Calculated properties

crystal; case; functional; remark; anisotropic hyperfine constant b of ⁹³Nb (A∥ = a + 2b) [MHz]
silicon (Si); interstitial niobium atom, charge 0, spin 1/2, about C3v symmetry, nucleus: Nb with 10 Si at 2.45 to 2.81 Å, part of the defect and with the most spin; r2SCAN on HSE06 geometries; "transition-metal guests' couplings missed their lab check; sensitive to the k-mesh; the orbital term is left out, and may be large; in a test radical the isotropic part was over 25% off the all-electron value"; 19.7